Simulation summary

[vdW-DF-cx] SrWPO2 [P4/mmm], under 4 GPa pressure: average volume per atom = 15.2 Å3/atom